Computed values

ZrNi2Ge3 in No. 139 by DFT (r2SCAN) → ε2^inter(0.5 eV) 42, ε2^inter(0.75 eV) 28, ε2^inter(1 eV) 25, ε2^inter(1.25 eV) 23, ε2^inter(1.5 eV) 28, ε2^inter(2 eV) 24
Mg2In in P-1 by DFT (r2SCAN) → ε2^inter(3 eV) 5.5, ε2^inter(5 eV) 0.99